formula & space group & system & method & result \\
\hline
Cd$_4$Mg$_2$Se$_3$Te$_3$ & Cm & antimony at the magnesium position (next to 3 Se and 1 Te), 1 of 6 replaced & r2SCAN & unit-cell edge length a 16.59 Å; unit-cell parameter b 4.497 Å; length of lattice vector c 10.64 Å; doped-site bond distance d$_{avg}$, averaged over the 4 nearest neighbours 2.982 Å; volumetric strain based on volume per atom 1.901 % \\
CaMg6Cu6 & C2/m & - & r2SCAN & unit-cell edge length a 10.54 Å; unit-cell parameter b 9.144 Å; length of lattice vector c 5.165 Å \\
Al$_2$Cu$_2$Ca & I4/mmm & - & r2SCAN & unit-cell edge length a 4.175 Å; length of lattice vector c 20.43 Å; theoretical density 4.125 g/cc; average nearest-neighbour interatomic distance 2.610 Å; minimum nearest-neighbour distance 2.442 Å \\
MoTi$_4$C$_4$N & R$\bar{3}$m & ruthenium at the molybdenum position, 1 of 4 replaced & r2SCAN & unit-cell edge length a 3.043 Å; length of lattice vector c 37.45 Å; doped-site bond distance d$_{avg}$, averaged over the 6 nearest neighbours 2.177 Å; volumetric strain based on volume per atom -0.096 % \\
Al$_9$TaTi$_2$ & P$\bar{1}$ & - & r2SCAN & unit-cell edge length a 5.063 Å; unit-cell parameter b 5.408 Å; length of lattice vector c 7.407 Å \\
Zn$_2$CuP$_2$O$_8$ & P$\bar{1}$ & mercury at the zinc position, 1 of 4 replaced & PBEsol & unit-cell edge length a 4.870 Å; unit-cell parameter b 5.296 Å; length of lattice vector c 6.628 Å; doped-site bond distance d$_{avg}$, averaged over the 5 nearest neighbours 2.269 Å; volumetric strain based on volume per atom 4.532 % \\
Ba4SrAu2O8 & I4/mmm & Na substituting for Ba, 1 in 12 & r2SCAN & unit-cell edge length a 8.556 Å; length of lattice vector c 6.962 Å; doped-site bond distance d$_{avg}$, averaged over the 8 nearest neighbours 2.804 Å; volumetric strain based on volume per atom -0.299 % \\
Ni2MnFe & P4/mmm & - & PBEsol & unit-cell edge length a 2.460 Å; length of lattice vector c 3.538 Å; theoretical density 8.845 g/cc; average nearest-neighbour interatomic distance 2.460 Å; mean separation ⟨d⟩ between iron and its 12 closest neighbors 2.474 Å; mean separation ⟨d⟩ between manganese and its 12 closest neighbors 2.474 Å \\
TiZr$_2$Se$_6$ & - & isolated sheet & r2SCAN & unit-cell edge length a 6.472 Å; vertical height h between the lowest and highest atoms 3.085 Å \\
CuAg$_2$ & C2/m & cadmium at the silver position (site 3 of 3), 1 of 24 replaced & r2SCAN & unit-cell edge length a 4.094 Å; unit-cell parameter b 4.105 Å; length of lattice vector c 16.64 Å; doped-site bond distance d$_{avg}$, averaged over the 12 nearest neighbours 2.918 Å; volumetric strain based on volume per atom 0.409 % \\
2H ε-gallium(II) selenide & - & bismuth at the gallium position (site 1 of 2), with 6.25% bismuth & r²SCAN+D3(BJ) & unit-cell edge length a 3.776 Å; length of lattice vector c 16.19 Å; doped-site bond distance d$_{avg}$, averaged over the 4 nearest neighbours 2.796 Å; volumetric strain based on volume per atom 2.111 % \\
Ag2HgSiSe2Te2 & C2 & - & HSE06 & unit-cell edge length a 8.868 Å; unit-cell parameter b 11.78 Å; length of lattice vector c 6.202 Å; theoretical density 6.153 g/cc; average nearest-neighbour interatomic distance 2.510 Å; mean separation ⟨d⟩ between silicon and its 4 closest neighbors 2.406 Å \\
NiHfP & Pnma & yttrium at the hafnium position, 1 of 8 replaced & r2SCAN & unit-cell edge length a 6.326 Å; unit-cell parameter b 3.712 Å; length of lattice vector c 7.140 Å; doped-site bond distance d$_{avg}$, averaged over the 11 nearest neighbours 2.826 Å; volumetric strain based on volume per atom 2.030 % \\
BaHf2O5 & C2/m & Ca substituting for Ba (12-fold site), 1 in 6 & HSE06 & unit-cell edge length a 18.28 Å; unit-cell parameter b 4.080 Å; length of lattice vector c 9.785 Å; volumetric strain based on volume per atom -0.933 % \\
Ga$_2$In$_2$PAs$_3$ & Pm & - & r2SCAN & unit-cell edge length a 7.176 Å; unit-cell parameter b 4.108 Å; length of lattice vector c 13.68 Å \\
ScTe & P63/mmc & N substituting for Te (site 2 of 2), 1 in 16 & r2SCAN & unit-cell edge length a 4.076 Å; length of lattice vector c 13.71 Å; doped-site bond distance d$_{avg}$, averaged over the 6 nearest neighbours 2.392 Å; volumetric strain based on volume per atom -2.910 % \\